ThCr2Si2-type ScCo2Si2(104), nonmagnetic calculation | DFT-r2SCAN | surface energy 2.09 J/m^2
MnNi12Ga2Sb [I4/mmm], (211) surface | DFT-r2SCAN | surface energy 2.01 J/m^2
HfPt5Al(001) [P4/mmm, No. 123] | DFT-r2SCAN | surface energy 1.97 J/m^2
W5N6 [P63/mcm], (10-13) surface | r2SCAN+rVV10 | surface energy 3.17 J/m^2